Simulation summary

## the reaction Rh(cyclo[CCHCHCHCH])(CH2CHCHCH2)* → Rh(CH2CHCHCH2)* + cyclo[CCHCHCHCH]* on Rh(111)
harmonic transition-state theory on rev-vdW-DF2 results
remark: this method missed its lab check on barriers; an adsorbate's ring lies on the surface, and has nearly left its metal
decadic logarithm of the forward rate coefficient in s⁻¹ at 200 °C: 3.4
decadic logarithm of the forward rate coefficient in s⁻¹ at 300 °C: 5.0
decadic logarithm of the forward rate coefficient in s⁻¹ at 400 °C: 6.2

## the reaction O2* → 2 O* on Ir(211) precovered with 1.6 hfac per nm², 1.82 nm² cell, hfac: hexafluoroacetylacetonate
harmonic transition-state theory on rev-vdW-DF2 results
remark: this method missed its lab check on clean surfaces' barriers
decadic logarithm of the forward rate coefficient in s⁻¹ at 200 °C: 13.0
decadic logarithm of the forward rate coefficient in s⁻¹ at 300 °C: 13.0
decadic logarithm of the forward rate coefficient in s⁻¹ at 400 °C: 13.0
log10 k_b (s⁻¹ per site, unit coverages) at 300 °C: -4.4